When CaGa2Si2 (I4/mmm) is calculated with MACE-MPA-0 (machine-learned potential) (remark: doubtful: the cell and its end members may not have kept one structure), the E_mix (ref. CaGa4 and CaSi4, both C2/m) is 68.65 meV atom⁻¹.